Relaxed structures from a DFT study of interstitial Na at the Cd core of the 30° Shockley partial in CdTe (F-43m)

They can include metastable forms and reference structures, such as a clean host or a free molecule. Learned potentials proposed many of the starting structures, and made any amorphous part.

The defect in the perfect supercell (Cd288NaTe288, charge +1), relaxed in r2SCAN:
577
Lattice="24.0947 -22.7167 0 24.0947 22.7167 0 0 0 18.5481" pbc="T T T"
Te 24.094 -19.876 0
Cd 26.771 -18.933 0
Te 18.739 -16.089 0
Te 26.767 -16.093 0
Cd 29.44 -15.152 0
Cd 21.415 -15.144 0
Te 13.386 -12.304 0
Te 21.414 -12.306 0
Te 29.436 -12.31 0
Cd 16.062 -11.358 0
Cd 24.088 -11.359 0
Cd 32.102 -11.367 0
Na 37.477 -9.466 0.001
Te 16.062 -8.519 0
Te 24.089 -8.52 0
Te 32.097 -8.526 0
Cd 10.71 -7.573 0
Cd 18.738 -7.574 0
Cd 26.759 -7.569 0
Cd 34.725 -7.517 0.001
Te 10.709 -4.733 0
Te 18.74 -4.734 0
Te 26.766 -4.732 0
Te 34.8 -4.704 0.001
Te 42.838 -4.708 0
Cd 5.357 -3.789 0
Cd 13.386 -3.79 0
Cd 21.415 -3.788 0
Cd 29.434 -3.776 0
Cd 37.481 -3.762 0.002
Te 5.352 -0.949 0
Te 13.386 -0.948 0
Te 21.417 -0.948 0
Te 29.446 -0.941 0
Te 37.481 -0.934 0
Te 45.515 -0.939 0
Cd 0.007 0.004 0
Cd 8.03 -0.009 0
Cd 16.063 -0.008 0
Cd 24.093 -0.001 0
Cd 32.12 0.01 0
Cd 40.162 0.011 0
Te 8.025 2.833 0
Te 16.064 2.836 0
Te 24.096 2.838 0
Te 32.125 2.845 0
Te 40.158 2.845 0
Cd 10.702 3.766 0
Cd 18.744 3.773 0
Cd 26.773 3.786 0
Cd 34.802 3.792 0
Cd 42.837 3.79 0
Te 10.686 6.614 0
Te 18.75 6.618 0
Te 26.774 6.625 0.001
Te 34.803 6.629 0
Cd 13.385 7.423 -0.001
Cd 21.431 7.563 0
Cd 29.451 7.574 0
Cd 37.48 7.575 0
Te 13.384 10.327 0.001
Te 21.428 10.405 0
Te 29.451 10.412 0
Cd 16.136 11.304 0
Cd 24.109 11.359 0
Cd 32.129 11.359 0
Te 16.14 14.225 0
Te 24.098 14.197 0
Te 32.127 14.198 0
Cd 26.779 15.145 0
Cd 18.875 15.193 0
Te 26.772 17.983 0
Cd 21.434 18.944 0
Cd 22.757 -18.929 2.319
Te 22.753 -16.091 2.319
Te 30.778 -16.098 2.319
Cd 17.401 -15.142 2.319
Cd 25.428 -15.146 2.319
Te 17.4 -12.304 2.318
Te 25.427 -12.307 2.319
Te 33.438 -12.317 2.321
Cd 12.048 -11.357 2.318
Cd 20.076 -11.358 2.318
Cd 28.098 -11.36 2.321
Te 12.047 -8.519 2.318
Te 20.076 -8.52 2.318
Te 28.099 -8.52 2.319
Cd 14.724 -7.574 2.318
Cd 22.75 -7.572 2.319
Cd 30.761 -7.558 2.322
Te 6.694 -4.733 2.318
Te 14.724 -4.734 2.318
Te 22.754 -4.733 2.319
Te 30.778 -4.726 2.319
Te 38.822 -4.706 2.322
Cd 9.372 -3.79 2.319
Cd 17.401 -3.79 2.318
Cd 25.427 -3.784 2.32
Cd 33.443 -3.767 2.323
Cd 41.511 -3.768 2.331
Te 1.339 -0.947 2.319
Te 9.37 -0.949 2.319
Te 17.402 -0.949 2.318
Te 25.432 -0.946 2.319
Te 33.463 -0.936 2.32
Te 41.499 -0.937 2.32
Cd 4.017 -0.003 2.319
Cd 12.047 -0.008 2.319
Cd 20.079 -0.005 2.319
Cd 28.106 0.004 2.32
Cd 36.14 0.012 2.321
Cd 44.181 0.008 2.32
Te 4.012 2.837 2.319
Te 12.047 2.836 2.318
Te 20.081 2.836 2.319
Te 28.11 2.841 2.319
Te 36.142 2.846 2.319
Te 44.173 2.843 2.319
Cd 6.688 3.776 2.32
Cd 14.728 3.766 2.324
Cd 22.759 3.781 2.319
Cd 30.786 3.791 2.319
Cd 38.819 3.792 2.319
Te 14.736 6.614 2.337
Te 22.761 6.622 2.321
Te 30.788 6.628 2.319
Te 38.819 6.628 2.319
Cd 9.357 7.551 2.332
Cd 17.42 7.552 2.32
Cd 25.44 7.571 2.319
Cd 33.465 7.575 2.319
Te 17.418 10.4 2.338
Te 25.438 10.41 2.32
Te 33.465 10.413 2.319
Cd 20.104 11.348 2.32
Cd 28.117 11.359 2.319
Te 20.093 14.191 2.336
Te 28.113 14.198 2.318
Cd 22.776 15.148 2.324
Cd 30.791 15.144 2.318
Te 22.758 17.985 2.319
Cd 25.44 18.932 2.319
Te 36.1 -8.49 2.388
Cd 38.855 -7.521 2.384
Cd 12.007 11.306 2.384
Te 24.093 -19.877 4.638
Cd 26.77 -18.933 4.638
Te 18.739 -16.089 4.637
Te 26.766 -16.093 4.638
Cd 29.44 -15.151 4.64
Cd 21.416 -15.144 4.638
Te 13.386 -12.304 4.637
Te 21.414 -12.305 4.637
Te 29.438 -12.309 4.639
Cd 16.062 -11.358 4.637
Cd 24.088 -11.358 4.638
Te 16.062 -8.519 4.637
Te 24.089 -8.52 4.637
Te 32.1 -8.526 4.639
Cd 10.71 -7.574 4.637
Cd 18.738 -7.573 4.637
Cd 26.761 -7.57 4.64
Te 10.709 -4.734 4.637
Te 18.739 -4.734 4.637
Te 26.768 -4.732 4.638
Te 34.802 -4.706 4.639
Te 42.841 -4.726 4.643
Cd 5.358 -3.788 4.637
Cd 13.386 -3.791 4.637
Cd 21.415 -3.787 4.638
Cd 29.439 -3.779 4.643
Te 5.354 -0.948 4.638
Te 13.386 -0.949 4.637
Te 21.417 -0.948 4.637
Te 29.447 -0.943 4.638
Te 37.481 -0.935 4.639
Te 45.514 -0.943 4.638
Cd 0.004 0.002 4.638
Cd 8.032 -0.006 4.638
Cd 16.064 -0.011 4.638
Cd 24.093 -0.001 4.638
Cd 32.12 0.009 4.64
Cd 40.161 0.011 4.64
Te 8.029 2.836 4.638
Te 16.067 2.832 4.641
Te 24.096 2.838 4.638
Te 32.126 2.845 4.638
Te 40.158 2.846 4.638
Cd 10.706 3.771 4.638
Cd 18.744 3.775 4.639
Cd 26.772 3.787 4.638
Cd 34.802 3.793 4.638
Cd 42.837 3.791 4.638
Te 10.705 6.617 4.642
Te 18.747 6.619 4.642
Te 26.774 6.625 4.638
Te 34.803 6.629 4.637
Cd 21.426 7.566 4.639
Cd 29.451 7.574 4.637
Cd 37.481 7.575 4.637
Te 21.426 10.408 4.642
Te 29.451 10.413 4.638
Cd 24.106 11.358 4.638
Cd 32.129 11.359 4.637
Te 24.102 14.197 4.641
Te 32.127 14.198 4.637
Cd 26.782 15.146 4.638
Te 26.774 17.984 4.637
Cd 21.43 18.938 4.639
Cd 32.109 -11.369 4.653
Cd 37.486 -3.766 4.653
Cd 13.379 7.55 4.651
Te 13.397 10.399 4.658
Cd 16.074 11.35 4.652
Te 16.079 14.191 4.66
Cd 18.759 15.159 4.65
Cd 34.728 -7.519 4.755
Cd 22.757 -18.929 6.956
Te 22.753 -16.091 6.956
Te 30.783 -16.095 6.956
Cd 17.401 -15.142 6.956
Cd 25.428 -15.146 6.956
Te 17.4 -12.304 6.955
Te 25.427 -12.306 6.956
Te 33.459 -12.312 6.96
Cd 12.048 -11.358 6.955
Cd 20.076 -11.358 6.955
Cd 28.099 -11.359 6.959
Te 12.047 -8.519 6.955
Te 20.076 -8.519 6.955
Te 28.101 -8.52 6.958
Te 36.153 -8.526 6.971
Cd 14.724 -7.574 6.955
Cd 22.75 -7.572 6.955
Cd 30.769 -7.567 6.965
Cd 38.826 -7.556 6.97
Te 6.694 -4.733 6.956
Te 14.724 -4.734 6.955
Te 22.754 -4.733 6.956
Te 30.786 -4.731 6.957
Te 38.824 -4.725 6.961
Cd 9.372 -3.789 6.956
Cd 17.401 -3.791 6.956
Cd 25.428 -3.784 6.957
Cd 33.455 -3.77 6.965
Cd 41.505 -3.773 6.962
Te 17.403 -0.95 6.956
Te 1.34 -0.946 6.956
Te 9.37 -0.949 6.956
Te 25.432 -0.946 6.956
Te 33.463 -0.937 6.958
Te 41.499 -0.94 6.957
Cd 4.018 -0.002 6.956
Cd 12.047 -0.008 6.956
Cd 20.079 -0.005 6.956
Cd 28.107 0.004 6.957
Cd 36.139 0.012 6.959
Cd 44.178 0.006 6.957
Te 4.014 2.838 6.956
Te 12.047 2.835 6.956
Te 20.082 2.836 6.957
Te 28.111 2.841 6.956
Te 36.142 2.846 6.956
Te 44.174 2.843 6.956
Cd 6.69 3.779 6.956
Cd 14.725 3.773 6.957
Cd 22.759 3.783 6.956
Cd 30.786 3.791 6.956
Cd 38.82 3.793 6.956
Te 14.729 6.617 6.96
Te 22.76 6.623 6.957
Te 30.788 6.628 6.956
Te 38.819 6.629 6.956
Cd 9.361 7.561 6.961
Cd 17.407 7.562 6.958
Cd 25.439 7.571 6.956
Cd 33.466 7.575 6.956
Te 17.41 10.406 6.962
Te 25.438 10.411 6.957
Te 33.466 10.413 6.955
Cd 12.035 11.347 6.969
Cd 20.09 11.357 6.958
Cd 28.116 11.359 6.956
Te 20.088 14.197 6.96
Te 28.114 14.198 6.956
Cd 22.769 15.148 6.958
Cd 30.792 15.144 6.956
Te 22.761 17.986 6.956
Cd 25.441 18.933 6.956
Te 24.094 -19.876 9.274
Cd 26.771 -18.932 9.274
Te 18.739 -16.089 9.274
Te 26.768 -16.093 9.274
Cd 21.416 -15.143 9.274
Cd 29.442 -15.148 9.274
Te 13.386 -12.303 9.274
Te 21.414 -12.305 9.274
Te 29.443 -12.307 9.274
Cd 16.062 -11.358 9.274
Cd 24.088 -11.358 9.274
Cd 32.113 -11.358 9.274
Te 16.062 -8.519 9.274
Te 24.088 -8.519 9.274
Te 32.123 -8.519 9.274
Cd 10.711 -7.573 9.274
Cd 18.738 -7.574 9.274
Cd 26.759 -7.569 9.274
Cd 34.793 -7.564 9.274
Te 10.709 -4.734 9.274
Te 18.74 -4.734 9.274
Te 26.77 -4.731 9.274
Te 34.803 -4.729 9.274
Te 42.841 -4.73 9.274
Cd 5.359 -3.787 9.274
Cd 13.386 -3.791 9.274
Cd 21.415 -3.788 9.274
Cd 29.442 -3.781 9.274
Cd 37.476 -3.772 9.274
Te 5.355 -0.947 9.274
Te 13.386 -0.949 9.274
Te 21.418 -0.948 9.274
Te 29.448 -0.944 9.275
Te 37.481 -0.939 9.274
Te 45.514 -0.944 9.274
Cd 0.004 0.002 9.274
Cd 8.032 -0.005 9.274
Cd 16.064 -0.008 9.274
Cd 24.093 -0.001 9.274
Cd 32.12 0.012 9.275
Cd 40.16 0.01 9.274
Te 8.03 2.837 9.274
Te 16.066 2.834 9.274
Te 24.097 2.838 9.274
Te 32.125 2.846 9.274
Te 40.158 2.845 9.274
Cd 10.707 3.775 9.274
Cd 18.743 3.778 9.274
Cd 26.773 3.787 9.274
Cd 34.802 3.793 9.274
Cd 42.836 3.791 9.274
Te 10.709 6.619 9.274
Te 18.745 6.621 9.274
Te 26.775 6.626 9.274
Te 34.804 6.63 9.274
Cd 13.384 7.561 9.274
Cd 21.424 7.568 9.274
Cd 29.452 7.575 9.274
Cd 37.481 7.576 9.274
Te 13.391 10.405 9.274
Te 21.424 10.409 9.274
Te 29.452 10.413 9.274
Cd 16.067 11.356 9.275
Cd 24.103 11.359 9.274
Cd 32.129 11.359 9.274
Te 16.072 14.196 9.275
Te 24.101 14.198 9.274
Te 32.128 14.198 9.274
Cd 26.78 15.146 9.274
Cd 18.751 15.151 9.274
Te 26.775 17.985 9.274
Cd 21.427 18.937 9.274
Cd 22.757 -18.929 11.592
Te 22.753 -16.091 11.593
Te 30.783 -16.095 11.591
Cd 17.401 -15.142 11.592
Cd 25.428 -15.146 11.592
Te 17.4 -12.304 11.593
Te 25.427 -12.306 11.592
Te 33.46 -12.312 11.588
Cd 12.048 -11.357 11.593
Cd 20.076 -11.358 11.593
Cd 28.099 -11.359 11.589
Te 12.047 -8.519 11.593
Te 20.076 -8.519 11.593
Te 28.101 -8.52 11.591
Te 36.153 -8.526 11.578
Cd 14.724 -7.574 11.593
Cd 22.75 -7.572 11.593
Cd 30.769 -7.568 11.584
Cd 38.826 -7.556 11.58
Te 6.694 -4.733 11.593
Te 14.724 -4.734 11.593
Te 22.754 -4.733 11.593
Te 30.786 -4.731 11.592
Te 38.824 -4.725 11.588
Cd 9.372 -3.789 11.593
Cd 17.401 -3.791 11.592
Cd 25.428 -3.784 11.592
Cd 33.455 -3.77 11.584
Cd 41.505 -3.773 11.587
Te 17.403 -0.95 11.592
Te 1.34 -0.946 11.592
Te 9.37 -0.949 11.592
Te 25.432 -0.946 11.593
Te 33.463 -0.937 11.591
Te 41.499 -0.94 11.592
Cd 4.018 -0.002 11.592
Cd 12.047 -0.008 11.592
Cd 20.079 -0.005 11.592
Cd 28.106 0.004 11.592
Cd 36.14 0.012 11.59
Cd 44.179 0.006 11.592
Te 4.014 2.838 11.592
Te 12.047 2.835 11.592
Te 20.082 2.836 11.592
Te 28.111 2.841 11.593
Te 36.142 2.846 11.593
Te 44.174 2.843 11.593
Cd 6.69 3.779 11.592
Cd 14.725 3.773 11.591
Cd 22.759 3.782 11.592
Cd 30.786 3.792 11.593
Cd 38.82 3.793 11.592
Te 14.729 6.618 11.588
Te 22.761 6.623 11.591
Te 30.788 6.629 11.593
Te 38.819 6.629 11.593
Cd 9.361 7.56 11.587
Cd 17.407 7.563 11.59
Cd 25.439 7.571 11.592
Cd 33.466 7.575 11.593
Te 17.41 10.406 11.588
Te 25.438 10.411 11.592
Te 33.466 10.413 11.593
Cd 12.035 11.347 11.579
Cd 20.09 11.357 11.591
Cd 28.116 11.359 11.592
Te 20.088 14.196 11.589
Te 28.115 14.198 11.592
Cd 22.769 15.148 11.591
Cd 30.793 15.145 11.593
Te 22.761 17.985 11.592
Cd 25.441 18.933 11.592
Cd 34.73 -7.52 13.796
Te 24.094 -19.877 13.911
Cd 26.77 -18.933 13.91
Te 18.739 -16.089 13.911
Te 26.767 -16.093 13.911
Cd 29.441 -15.151 13.908
Cd 21.416 -15.144 13.911
Te 13.386 -12.304 13.911
Te 21.414 -12.305 13.911
Te 29.438 -12.309 13.909
Cd 16.062 -11.358 13.911
Cd 24.088 -11.358 13.91
Cd 32.108 -11.369 13.895
Te 16.062 -8.519 13.911
Te 24.089 -8.519 13.911
Te 32.101 -8.526 13.91
Cd 10.71 -7.574 13.911
Cd 18.738 -7.573 13.911
Cd 26.761 -7.569 13.908
Te 10.709 -4.734 13.911
Te 18.739 -4.734 13.911
Te 26.768 -4.732 13.911
Te 34.802 -4.706 13.91
Te 42.841 -4.726 13.906
Cd 5.358 -3.787 13.911
Cd 13.386 -3.79 13.911
Cd 21.415 -3.788 13.911
Cd 29.439 -3.779 13.905
Cd 37.486 -3.766 13.895
Te 5.354 -0.948 13.911
Te 13.386 -0.949 13.911
Te 21.417 -0.948 13.911
Te 29.447 -0.944 13.911
Te 37.481 -0.935 13.91
Te 45.514 -0.944 13.911
Cd 0.004 0.002 13.911
Cd 8.032 -0.006 13.911
Cd 16.064 -0.01 13.91
Cd 24.093 -0.001 13.911
Cd 32.12 0.009 13.909
Cd 40.161 0.011 13.908
Te 8.029 2.836 13.91
Te 16.067 2.832 13.907
Te 24.096 2.839 13.911
Te 32.126 2.844 13.911
Te 40.158 2.846 13.911
Cd 10.707 3.771 13.909
Cd 18.744 3.775 13.91
Cd 26.772 3.787 13.911
Cd 34.802 3.792 13.911
Cd 42.837 3.791 13.91
Te 10.704 6.617 13.906
Te 18.747 6.619 13.906
Te 26.774 6.626 13.911
Te 34.803 6.629 13.911
Cd 13.378 7.55 13.898
Cd 21.427 7.566 13.909
Cd 29.451 7.574 13.911
Cd 37.481 7.575 13.911
Te 13.397 10.399 13.89
Te 21.426 10.408 13.907
Te 29.451 10.413 13.911
Cd 16.074 11.35 13.897
Cd 24.107 11.357 13.91
Cd 32.129 11.359 13.911
Te 16.079 14.192 13.891
Te 24.102 14.197 13.908
Te 32.127 14.198 13.912
Cd 26.782 15.146 13.91
Cd 18.758 15.159 13.898
Te 26.774 17.984 13.911
Cd 21.43 18.937 13.909
Cd 22.757 -18.929 16.229
Te 22.753 -16.091 16.23
Te 30.778 -16.098 16.228
Cd 17.401 -15.143 16.23
Cd 25.428 -15.146 16.229
Te 17.4 -12.304 16.23
Te 25.427 -12.306 16.229
Te 33.438 -12.317 16.227
Cd 12.048 -11.358 16.23
Cd 20.076 -11.358 16.23
Cd 28.098 -11.36 16.227
Te 12.047 -8.519 16.23
Te 20.076 -8.52 16.23
Te 28.099 -8.52 16.229
Te 36.1 -8.491 16.162
Cd 14.724 -7.574 16.23
Cd 22.75 -7.572 16.229
Cd 30.762 -7.558 16.226
Cd 38.853 -7.518 16.166
Te 6.694 -4.733 16.23
Te 14.724 -4.734 16.23
Te 22.754 -4.733 16.23
Te 30.779 -4.726 16.23
Te 38.822 -4.704 16.228
Cd 9.372 -3.79 16.23
Cd 17.401 -3.79 16.23
Cd 25.427 -3.784 16.229
Cd 33.444 -3.767 16.226
Cd 41.512 -3.767 16.217
Te 1.339 -0.947 16.229
Te 9.37 -0.949 16.229
Te 17.402 -0.949 16.23
Te 25.432 -0.946 16.23
Te 33.462 -0.936 16.23
Te 41.499 -0.936 16.229
Cd 4.017 -0.003 16.229
Cd 12.047 -0.008 16.23
Cd 20.079 -0.006 16.23
Cd 28.106 0.004 16.229
Cd 36.139 0.012 16.227
Cd 44.181 0.008 16.228
Te 4.012 2.837 16.229
Te 12.047 2.836 16.23
Te 20.081 2.836 16.229
Te 28.11 2.841 16.23
Te 36.142 2.846 16.23
Te 44.174 2.844 16.229
Cd 6.689 3.776 16.228
Cd 14.728 3.766 16.225
Cd 22.759 3.781 16.23
Cd 30.786 3.791 16.229
Cd 38.819 3.792 16.229
Te 14.737 6.614 16.211
Te 22.761 6.622 16.228
Te 30.788 6.628 16.23
Te 38.819 6.628 16.23
Cd 9.357 7.551 16.217
Cd 17.42 7.552 16.229
Cd 25.44 7.571 16.23
Cd 33.465 7.575 16.23
Te 17.419 10.4 16.211
Te 25.438 10.41 16.229
Te 33.465 10.413 16.23
Cd 12.008 11.305 16.166
Cd 20.105 11.348 16.229
Cd 28.117 11.359 16.23
Te 20.093 14.191 16.212
Te 28.113 14.198 16.23
Cd 22.776 15.147 16.225
Cd 30.791 15.144 16.23
Te 22.758 17.984 16.23
Cd 25.44 18.932 16.23
